Computed values

With HSE06, we obtain for PdCl$_2$ (Immm) a calculated band gap of 2.02 eV. With PBEsol, we obtain for NaMo$_2$S$_4$ (R-3m) (wavelength: 633, thickness: 10) a least plasma energy over polarisations of 1.97 eV, a ratio of the second-greatest to the greatest of the three principal plasma energies of 1, a reflectance at 633 nm of 29 %, a plasmonic quality −ε1/ε2 at 633 nm of 0.00, a lightness L* of 61 and a redness a* of 2. Calculations on ThMn$_2$B$_6$ (Immm) with r2SCAN yield a largest atomic moment of 2.00 μB, a magnetisation of 0.00 T, a size of the spin polarisation at Fermi level of 0.0 % and a lead of parallel spins over the best other order of -145 meV per magnetic atom. Calculations on MgP$_4$ (P2$_1$/c) with HSE06 yield a calculated least direct gap of 1.29 eV. Calculations on BaRh$_3$Si$_2$ (P6/mmm) with PBEsol yield a volume of 16.9 Å³/atom. Calculations on CaAl2SiO6 (P21/c) with r2SCAN yield a density-of-states mass of the electrons of 0.45 mₑ, an electron mass in the lightest direction of 0.42 mₑ, an electron mass in the heaviest direction of 0.49 mₑ, an electrons' distance to the next band at their edge of 1.57 eV, a density-of-states mass of the holes of 10.44 mₑ and a hole mass in the lightest direction of 3.59 mₑ. Calculations on LiCuIn$_2$S$_4$ (I-4) with strained cells' levels (r2SCAN, without spin-orbit coupling) yield a holes' deformation potential of 0.7 eV. With a constant relaxation time in r2SCAN with spin-orbit coupling, we obtain for Li4CeSi2 (R-3m) (temperature: 300, doping: 20) a Seebeck coefficient with 10²⁰ electrons per cm³ at 300 K from the bands alone of -395 μV/K and a Seebeck coefficient with 10²⁰ holes per cm³ at 300 K from the bands alone of 245 μV/K. With r2SCAN+rVV10, we obtain for Ti$_7$C$_3$O$_5$ (P3m1) a spin polarisation of the current, negative for the minority spin of -28 %, a root-mean-square Fermi velocity of 3.11 10⁵ m/s, a lowest plasma frequency of any direction of 0.21 eV, a resistivity times mean free path of 15.0 10⁻¹⁶ Ω m², a resistivity times mean free path, along the best axis of 10.0 10⁻¹⁶ Ω m² and a highest plasma frequency of any direction of 4.30 eV. Calculations on BaPd2Cd4 (P42/mnm) with r2SCAN yield an energy of formation of -0.48 eV/atom. With r2SCAN, we obtain for Hf$_2$ReAg (P4/mmm) an energy of formation of -0.25 eV/atom. With r2SCAN+rVV10, we obtain for Sb(SO4)F (P21/m) a density of 3.65 g/cm³, an energy above competing phases of 35 meV/atom and a cohesive energy of 4.20 eV/atom. With DD-RSH-CAM with spin-orbit coupling, we obtain for RbLiSe (P4/nmm) a calculated band gap of 4.29 eV. Calculations on Li$_4$Ni$_4$FeO$_9$ (C2/m) with r2SCAN+U, harmonic yield a lowest optical phonon at Γ (negative if imaginary) by r2SCAN+U of 129 cm⁻¹, a highest phonon at Γ without the LO shift by r2SCAN+U of 560 cm⁻¹, a lowest phonon among the waves that double the cell (negative if imaginary) by r2SCAN+U of 66 cm⁻¹, a most imaginary phonon (negative, or 0 if there is none) by r2SCAN+U of 0 cm⁻¹, a top of the phonon spectrum by r2SCAN+U of 602 cm⁻¹ and a mean phonon frequency by r2SCAN+U of 358 cm⁻¹. With r2SCAN+rVV10, we obtain for AgSnBSe$_4$ (I-4) an energy of formation of -0.26 eV/atom. With r2SCAN+D3, we obtain for SbCl$_3$ (Pnma) a density of 3.28 g/cm³ and an energy above competing phases of -284 meV/atom. In experiments on SbCl3 (Pnma), the density is 3.14 g/cm³ (orthorhombic, 298 K). Calculations on Ba$_2$CaWO$_6$ (I4/m) (temperature: 300) with PBEsol yield a lattice thermal conductivity in its best direction at 300 K by the Boltzmann equation in PBEsol of 1.18 W/(m K), a lattice thermal conductivity in its worst direction at 300 K by the Boltzmann equation in PBEsol of 1.14 W/(m K), a ratio of the best direction's lattice thermal conductivity to the worst's at 300 K by the Boltzmann equation in PBEsol of 1.04, a mean lattice thermal conductivity with one isotope of each element at 300 K by the Boltzmann equation in PBEsol of 1.16 W/(m K), a mean width of the phonons, as a share of their frequency, at 300 K by the Boltzmann equation in PBEsol of 6.4 % and a share of the lattice thermal conductivity that is tunnelling between modes at 300 K by the Boltzmann equation in PBEsol of 31 %. Calculations on MgTa$_2$O$_6$ (P4$_2$/mnm) with r2SCAN yield an electronic permittivity of 4.69, a lowest optical vibration at Γ of 25 cm⁻¹ and a highest vibration at Γ, with the longitudinal shift of 891 cm⁻¹. Calculations on Li$_4$TiGeO$_6$ (Cm) with r2SCAN, Reuss's bound at 300 K yield a Reuss bulk modulus at 300 K by r2SCAN of 66.1 GPa. Calculations on CsMgVO$_4$ (R3) with r2SCAN+rVV10 yield an energy above competing phases of 27 meV/atom. Calculations on RbNd2CuS4 (Cmcm) with r2SCAN (remark: 4f levels left out) yield a calculated band gap of 1.10 eV. Calculations on Na$_2$AlBS$_4$ (C2) with HSE06 yield a calculated least direct gap of 4.86 eV. Calculations on Hg$_7$Sb$_2$OF$_{14}$ (P1) with r2SCAN with independent particles and HSE06's gap, at 589 nm yield a birefringence at 589 nm, if that lies below the direct gap of 0.520 and a refractive index at 589 nm, if that lies below the direct gap of 2.02. Calculations on K$_3$BC$_2$N$_2$ (Imm2) with r2SCAN+rVV10 yield a net moment of 0.00 μB/atom.